DFT results

Q: What does DFT-HSE06 give for a Si substitutional on Y in C-type Y2O3 (charge +2, spin 1/2, on the Y site with 6 O at a mean 2.28 Å, about C1 symmetry, nucleus: O with 3 Y at 2.23 to 2.34 Å, with the most spin)?
A: The net p spin on the atom (in its PAW sphere) is 0.663 electrons.

Q: What does r²SCAN on r²SCAN+rVV10 geometries give for a Si atom (bonded to O and 3 C) of intact adsorbed SiMe3(OMe) on clean Ge(100)-p(2×2) with buckled dimers (coverage = 0.78/nm2)?
A: The Bader charge of Si (ground state) is 2.89 e, the Bader charge of Si (with the core hole, counting its charge) is 2.11 e and the adsorbate's gain of Bader electrons with the core hole (which overstates the charge transfer) is 0.16.

Task: estimate the r²SCAN ΔSCF result for an O atom (bonded to 4 Al at 1.84 to 2.08 Å; 2.5 Å from the defect's centre; 4.4 Å into the amorphous Al2O3 from the electrode's outer plane) at an O vacancy (3.7 Å into the amorphous Al2O3 from the electrode's outer plane) in a stack of Mo(110)–amorphous Al2O3–Mo(110) junction with O added at an areal density of 6.2 nm⁻² (remark: atoms' shifts narrowly missed their lab check; one small model of the interface; the stack has a lower, rebuilt form; the shift's zero is unsure by a few tenths of an eV).
Answer: core-level O 1s binding-energy shift (relative to the mean line 3 to 5.5 Å from the metal in the amorphous Al2O3 without the defect) 1.23 eV

Task: estimate the LAK ΔSCF on r²SCAN geometries result for a Ga atom (neighbours O at 1.87, 1.87, 1.94, 2.01 and 2.01 Å; nearest metal Zn at 2.87 Å) in amorphous In-Ga-Zn oxide (In:Ga:Zn = 1:3:6) (defect-free, quenched sample 7) (remark: not checked against measurements; a learned potential made the glass).
Answer: core-level Ga 2p binding-energy shift (relative to its element's mean in the defect-free film) -0.20 eV

Task: estimate the r²SCAN molecular dynamics result for one impact of a neutral 25 eV Ar atom on bare monoclinic HfO2(-111) (incident at 55° from the normal, on a line that passes 1.80 Å from Hf 1.2 Å below the top and 1.58 Å from O 0.4 Å below the top, slab at 0 K, depths below the host's highest atom, negative above it) (remark: one trajectory, not a mean).
Answer: gain in potential energy (at 1.2 fs) -0.03 eV, gain in potential energy (at 7.1 fs) -0.03 eV, gain in potential energy (at 13 fs) -0.03 eV, gain in potential energy (at 18.9 fs) -0.02 eV, gain in potential energy (at 24.8 fs) 0.21 eV and gain in potential energy (at 30.8 fs) 1.56 eV

Task: estimate the harmonic transition-state theory on RPBE//rev-vdW-DF2 result for H loss from adsorbed AlH(CH3)2 to give Al(CH3)2* and H* on the Al/Ni termination of NiAl(110) after preadsorption of 7.5 CH3/nm² (0.94 nm² surface supercell) (remark: the layer rearranges into a lower form than its reference; an adsorbed state may be short-lived; the layer has a lower arrangement that the search missed; counts from the reactant's rearranged layer; the top may be too high, as its layer is in a higher form than the reactant's; the reactant is unbound in this method, so this means little).
Answer: log10 of the forward rate constant in s⁻¹ (200 °C) 10.4, log10 of the forward rate constant in s⁻¹ (300 °C) 10.9 and log10 of the forward rate constant in s⁻¹ (400 °C) 11.2

Q: What does PBEsol ΔSCF on r²SCAN+rVV10 geometries give for a surface O atom (bonded to Ga, and to W of the adsorbate; 0.6 Å below the adsorbate-free surface's top heavy atom) beside the adsorbed product of the step O-W(NtBu)2(NMe2)* + H2O → O-W(NtBu)2(OH)* + HNMe2 (earlier: W(NtBu)2(NMe2)2 binds at O-H and loses NMe2 as HNMe2) on amorphous InGaZnO4 surface with OH at an areal density of 6.9 nm⁻² (coverage = 0.86/nm2) (remark: its lab check passed, but had no case like this; one small patch, and a learned potential made the glass; the surface is metastable, as it has a lower form; the product may have lower forms)?
A: The core-level O 1s binding energy (from the vacuum level of the adsorbate-free surface, calibrated to one measured line) is 535.51 eV and the core-level O 1s binding-energy shift (relative to the substrate's own line) is 0.87 eV.

Task: estimate the DFT-PBEsol result for the band of the bend of OH bonded to Si (one mode per cell) at the reacting site after the step O-Hf(C5H5)(NMe2)(OH)* + H2O → O-Hf(C5H5)(OH)2* + HNMe2 (earlier: HfCp(NMe2)3 binds at O-H and loses NMe2 as HNMe2, then H2O replaces the grafted group's NMe2 with OH, releasing HNMe2) on SiO2(101) (α-cristobalite, 4.9 single silanols/nm²) (1.6 nm² supercell) (remark: such values missed their lab check in r2SCAN+rVV10; the product may have lower forms).
Answer: harmonic wavenumber 1112 cm-1